Compound & Space group & Method & Remark & Highest zone-center phonon [cm-1] \\
\hline
In$_3$Ga$_2$AlAs$_6$ & P3m1 & PET-OMat-S (machine-learned potential) & without LO-TO splitting & 339 \\
LaOBiS2 & P4/nmm & r2SCAN+rVV10 & without LO-TO splitting & 505 \\